transition state for MoOCl4 + HOSiH2OSiH2OH → MoO(OSiH2OSiH2OH)Cl3 + HCl in the gas phase, singlet path; second reactant: a molecular model of a pair of neighbouring silanols; surface modeled: silica by ωB97X-D3(BJ) => r(Mo–Cl) for the bond being broken 2.79 angstrom, Mayer bond order of the breaking Mo–Cl bond 0.48, r(H–O) for the bond being broken 1.24 angstrom, Mayer bond order of the breaking H–O bond 0.36, incipient Mo–O bond distance 2.01 angstrom, Mayer's bond order for the nascent molybdenum-oxygen bond 0.62
β-Si3N4 (0001) surface with NH2 and NH densities of 6.0 and 6.0 nm⁻², respectively, reaction Hf-N-H* + WF6 → Hf-N-WF5* + HF (next cycle's ligand exchange; following N-H* + HfCl4 → N-HfCl3* + HCl and then N-HfCl3* + NH3 → N-HfCl2(NH2)* + HCl and then N-HfCl2(NH2)* + NH3 → N-HfCl(NH2)2* + HCl and then N-HfCl(NH2)2* + NH3 → N-Hf(NH2)3* + HCl; the grafted Hf is bonded to one N and two NH2 of the surface), 1.50 nm² cell by rev-vdW-DF2//r²SCAN+rVV10 (remark: r2SCAN+rVV10 missed its lab check on barriers; other bonds change too) => transition-state energy relative to an intermediate 0.83 eV, transition-state energy relative to the separated reactants -1.27 eV, reverse barrier from an intermediate 0.87 eV
gaseous RuCl3Br⁻, anion of: bromotrichlororuthenium by ωB97M-V//ωB97X-D3(BJ) => GS spin multiplicity 4
H-transfer step from adsorbed C2H5 to the Mo(110) surface, C2H5* → C2H4* + H* by rev-vdW-DF2 (remark: not checked against measurements) => reaction energy relative to isolated adsorbed species, without coadsorbate interactions -0.55 eV
a-In-Zn-O (cation ratio In:Zn = 2:1), O atom (bonded to 1 In and 2 Zn; to 2 In and 2 Zn without the defect; 3.34 Å from the defect) at an O vacancy (charge +2; the missing O was bonded to 3 In; nearest metals In at 2.2 Å, In at 2.4 Å, In at 2.6 Å, In at 3.2 Å and Zn at 3.3 Å) by r²SCAN (remark: such values missed their lab check; a learned potential made the glass) => C_Q(¹⁷O) 4.27 MHz, electric-field-gradient (EFG) asymmetry η 0.54
a-Ta2O5 slab with 4.7 surface OH per nm², reaction [C4H9S]* + Ru(EtCp)2 → EtCp* + [C4H9S]Ru(EtCp) (Ru(EtCp)2 = bis(ethylcyclopentadienyl)ruthenium) at a full inhibitor layer of butanethiol (bound by BuSH + OH* → C4H9S* + H2O; 3.1 per nm²), 1.27 nm² cell, gas at 10 Pa by transition-state theory on HSE06-D3(BJ)//r²SCAN+rVV10 (remark: not checked against measurements; from a constrained structure, not a true saddle; one patch of a glass that a learned potential made; the separated products may be too high; the slab has a lower form; with estimated vibrations) => log10 of the site-normalized net reaction rate in s⁻¹ at 150 °C, with competing channels neglected -30.4, log10 of the site-normalized net reaction rate in s⁻¹ at 250 °C, with competing channels neglected -25.0, log10 of the site-normalized net reaction rate in s⁻¹ at 350 °C, with competing channels neglected -21.4
Si36O75H6 model of amorphous SiO2 with a 1:6 OH-to-Si ratio, reaction Si-O + HCl → Si-Cl + H-O of one molecule with one Si-O bond, at one 1.59 Å bond picked as typical, with the attacked Si bonded to 4 O, and the leaving O to 2 Si at an angle of 172° to the bond, with the molecule beside it, before it reacts by r²SCAN+rVV10 (remark: the glass is a bond-switching model) => Bader charge on Si at the site of attack 3.27 e, Bader effective charge of the departing O atom -1.65 e, Bader charge of the molecule-derived Cl -0.36 e, partial charge (Bader) on the transferred H 0.35 e
Si (Fd-3m), in tension along [111], other stresses relaxed by r²SCAN => ΔV/V0 at 1% tensile strain 0.7 %, ΔV/V0 at 2.5% tensile strain 1.7 %, ΔV/V0 at 5% tensile strain 3.4 %, ΔV/V0 at 7.5% tensile strain 5.3 %, ΔV/V0 at 10% tensile strain 7.3 %, ΔV/V0 at 12.5% tensile strain 9.4 %
S + Cd system (two neutral atoms in free space), lowest electronic state found, relative to the separate atoms by scalar-relativistic MP2 (remark: not checked against measurements) => energy relative to the separated atoms at R = 0.6 Å 819.5 eV, energy relative to the separated atoms at R = 0.7 Å 498.5 eV, energy relative to the separated atoms at R = 0.8 Å 296.7 eV, energy relative to the separated atoms at R = 0.9 Å 178.7 eV, energy relative to the separated atoms at R = 1 Å 110.6 eV, energy relative to the separated atoms at R = 1.1 Å 70.25 eV
O vacancy with added H near the interface of orthorhombic Hf0.5Zr0.5O2(100) on amorphous SiO2, 0.7 Å into the orthorhombic Hf0.5Zr0.5O2 from interface 1 by TASK (remark: one site in one model; the passivant doesn't stay bonded at the defect; includes a wider rearrangement of the stack; its depth differs with its charge; the same calculation in HSE06 missed its lab check) => CTL (+3/+1) relative to the o-Hf0.5Zr0.5O2 VBM 2.77 eV
non-crystalline In–Ga–Zn oxide with [In]:[Ga]:[Zn] = 2:3:1, Ga atom (neighbours O at 1.88, 1.88 and 1.88 Å; nearest metal Ga at 3.01 Å; 2.19 Å from the defect) with the most spin in its sphere at an O vacancy (charge +1; the missing O was bonded to 2 Ga and 1 Zn; nearest metals Ga at 1.8 Å, Zn at 2.1 Å, Ga at 2.2 Å, Zn at 2.8 Å and Ga at 3.2 Å) by HSE06 on r²SCAN geometries (remark: a learned potential made the glass; it may ionize in a larger cell; this form is never the stable one in HSE06) => local s spin magnetization inside the PAW sphere 0.144 electrons, p-orbital spin population in the atom's PAW sphere 0.097 electrons, d-orbital spin population in the atom's PAW sphere 0.008 electrons
gaseous InH(NMe2)⁻, anion of: (dimethylamido)hydridoindium by ωB97M-V//ωB97X-D3(BJ) => GS spin multiplicity 1
a-SiO2 slab with 4.1 surface OH per nm², reaction O-H* + SiHCl3 → O-SiCl3* + H2, 1.45 nm² cell, gas at 10 Pa by transition-state theory on optB88-vdW//r²SCAN+rVV10 (remark: r2SCAN+rVV10 missed its lab check on sticking probabilities; one patch of a glass that a learned potential made; the slab has a lower form; with estimated vibrations) => log10(k/s⁻¹) from the adsorbed state at 250 °C -2.6
TiSi2(001) (Strukturbericht C54, clean surface), Mo atom (bonded to 2 O and 2 Cl, and to 2 Si and Ti of the surface) of intact adsorbed MoO2Cl2, coverage 0.64 per nm² by PBEsol ΔSCF on r²SCAN+rVV10 geometries (remark: its lab check passed, but had no case like this; the thin slab distorts; the surface is metastable, as it has a lower form; partly dissociated, with a bond stretched by over 18%; its calibration, in a metal, may not carry over; at best metastable, as a reacted form is lower; less sure for a transition metal in a compound) => Fermi-referenced Mo 3d5/2 XPS binding energy calibrated to a single measured peak 228.31 eV
single Ir atom on freestanding 1T-PtSe2 monolayer with one Se vacancy in the top Se layer by HSE06+rVV10 on r²SCAN+rVV10 geometries (remark: not checked against measurements; may not be converged; from below, a trap on the path costs more to leave; assumes that the spin changes freely) => Eb(top→bottom) through the sheet, referenced to the landing site 3.47 eV, energy barrier for penetration through the sheet from below, measured from the landing site 0.58 eV
a shorted capacitor of polar (Pca21) HfO2 (111) between Ru(0001) electrodes, 4 cation planes thick, hcp Ru strained to fit the film, abrupt single-domain model, polarization counted from cubic fluorite, at the interface that the polarization points away from by r²SCAN+rVV10 (remark: not checked against measurements) => number of contacts per unit area between film O and electrode Ru atoms 11.1 per nm², shortest contact distance between film O and electrode Ru atoms 1.98 angstrom, mean contact distance d(O_film–Ru_electrode) 2.20 angstrom, number of contacts per unit area between film Hf and electrode Ru atoms 33.4 per nm², shortest contact distance between film Hf and electrode Ru atoms 2.98 angstrom, mean contact distance d(Hf_film–Ru_electrode) 3.44 angstrom
Ir(hfac)(CO)2 adsorbed on Ir(211), hfac: hexafluoroacetylacetonate by detailed balance with unit sticking on optB88-vdW//rev-vdW-DF2 (remark: the same calculation in rev-vdW-DF2 missed its lab check on binding energies; some starts fell apart, so it may be short-lived) => log10 k_des(200 °C) in s⁻¹ -25.7, log10 k_des(300 °C) in s⁻¹ -18.0, log10 k_des(400 °C) in s⁻¹ -12.7
6-cation-layer unsupported (101) slab of polar Pmn2_1 HfO2, indexed on a 3.4 × 5.1 × 3.8 Å cell, with 1 × (F⁻ added on the positive face and O replaced by F on the negative face) per 26 Å² cell by r²SCAN+rVV10 (remark: not checked against measurements; it may have no barrier to the lower form; only metastable; the k-mesh can miss a band edge) => ionisation energy of the positively polarised face 6.93 eV, E_vac − E_VBM at the negative polar surface 6.90 eV, electron affinity (positive polarization face) 3.26 eV, EA of the negatively polarized surface 3.23 eV, theoretical band gap (counting any surface states) 3.67 eV
gaseous C2H5Cl, name: chloroethane by CCSD(T)//ωB97X-D3(BJ) (remark: not checked against measurements; not a one-electron transition, so may not be a spectrum's first strong band) => anion vertical detachment energy (anion consists of loosely bound fragments) 3.66 eV
alpha-aluminum oxide (R-3c), rhodium substitutional on aluminum, net spin 2 μB at charge -2 and 1 μB at charge -3 by HSE06 (remark: one charge is never the lowest (negative U); one vibration describes it poorly; such barriers missed their lab check, and real ones can be far lower) => classical electron capture barrier at charge -2 from the configuration coordinate diagram 1.00 eV
wurtzite Al0.67Sc0.33N with Ga on 8.33% of the cation sites, stress-free, one quasi-random Al28Sc16Ga4N48 cell by GGA-PBEsol => a-axis length 3.271 angstrom, c-axis lattice constant 5.007 angstrom
silicon carbide (P63mc), 4H polytype, in shear on (11-22) along [11-2-3], other stresses relaxed by r²SCAN => true shear stress at a shear strain of 1.4% 2.70 GPa, true shear stress at a shear strain of 3.5% 6.91 GPa, true shear stress at a shear strain of 7% 14.2 GPa, true shear stress at a shear strain of 10.5% 21.7 GPa, true shear stress at a shear strain of 14% 29.3 GPa, true shear stress at a shear strain of 17.5% 36.8 GPa
non-crystalline In–Ga–Zn oxide with [In]:[Ga]:[Zn] = 3:1:2, O atom (neighbours Ga at 1.89 Å (which has 4 O), Ga at 1.90 Å (3 O), Zn at 2.05 Å (4 O), Zn at 2.37 Å (4 O); 2.36 Å from the defect) at an O vacancy (charge 0; the missing O was bonded to 1 In, 1 Ga and 2 Zn; nearest metals Ga at 1.7 Å, In at 1.9 Å, Zn at 2.4 Å, Zn at 2.9 Å and Zn at 2.9 Å) by HSE06 ΔSCF on r²SCAN geometries (remark: not checked against measurements; a learned potential made the glass; includes a lasting rearrangement of the glass) => O 1s core-level shift (CLS) from the mean O binding energy in the pristine film 0.60 eV
the gas-phase dissociation SiH2(OH)2 → SiH2(OH) + OH by PBE0-D3(BJ)//ωB97X-D3(BJ) (remark: not checked against measurements) => D_0 5.36 eV
Si0.5Ge0.5(100)-(2×1), initially with one H on each dimer atom, in which 4.9 H per nm² have been swapped for F, 1.23 nm² cell by r²SCAN+rVV10 (remark: a rebuilt layer, which a real surface needn't reach; from a provisional projection; one random arrangement of the alloy) => mean ICOHP for F-Si pairs where the added F binds to 1 Si -8.46 eV, mean F-Si bond order (ICOBI) for added F bonded to 1 Si 0.68
one Bi atom on a free-standing 1H-MoS2 monolayer with a top-bottom S vacancy pair at the closest possible separation by r²SCAN+rVV10 (remark: not checked against measurements) => barrier to cross the sheet from its landing position 4.42 eV
gas-phase dissociation AlH2Me⁺ → AlHMe⁺ + H by ωB97M-V//ωB97X-D3(BJ) (remark: not checked against measurements) => 0 K dissociation energy 0.58 eV
single Ca atom on bicrystalline freestanding monolayer h-BN, 21.8° tilt boundary, 5-7 ring structure with B-B bonds, where it lands from above, in a periodic sheet of 96 atoms by r²SCAN+rVV10 (remark: the cell has a second, opposite boundary) => HOMO energy relative to the vacuum level on the atom's side -3.35 eV, lowest unoccupied level relative to vacuum on the atom side -2.26 eV
product complex of the gas-phase silylation WH2Cp2 + SiH4 → WH2(SiH3)Cp + CpH, singlet by ωB97X-D3(BJ) => d(H–C) for the bond formed by the reaction 1.10 angstrom, Mayer bond order (MBO) of the H–C bond created during the reaction 0.94
Ru(10-15) slab with a NH3 adsorbate layer, 1.35 nm² cell by rev-vdW-DF2 => work function Φ at 0.7 nm⁻² 4.26 eV, average Bader charge per adsorbate at a coverage of 0.7 nm⁻² 0.13 e, work function Φ at 3.0 nm⁻² 3.02 eV, average Bader charge per adsorbate at a coverage of 3.0 nm⁻² 0.08 e, work function Φ at 4.4 nm⁻² 2.40 eV, average Bader charge per adsorbate at a coverage of 4.4 nm⁻² 0.04 e
Si-N bond scission by aqueous HF in Si(OH)3-NHSiH3 (a model cluster for Si3N4), 3 further explicit waters, etchant at 1 mol/L, associative path by LC-ωPBE-D3(BJ)/SMD//B3LYP-D4 (remark: this method missed its lab check; ωB97M-V's Si-N barriers are far below those from measured etch rates) => largest free energy barrier at 25 °C measured from the reactants or any preceding minimum 49.3 kJ mol⁻¹, log10 of the reaction rate per bond in 1/s from the Eyring equation at 25 °C with 1 M etchant 4.2
LuPtGe (Pnma), r2SCAN structure, axes b < a < c by HSE06 + Boltzmann transport with a constant mean free path (remark: the same calculation in r2SCAN missed its lab check; so anisotropic that a polycrystal's value can lie far from the mean) => ordinary Hall coefficient for B ∥ a and ωcτ ≪ 1 at 295 K (RH < 0 for electrons) 3.25 ×10⁻¹⁰ m³/C, ordinary RH (B ∥ b, B → 0, 295 K) 1.70 ×10⁻¹⁰ m³/C, ordinary Hall coefficient R0 in the low-field limit (T = 295 K, H ∥ c, negative for electrons) 2.15 ×10⁻¹⁰ m³/C, low-field ordinary Hall constant at 295 K, averaged over field directions (positive if hole-like) 2.36 ×10⁻¹⁰ m³/C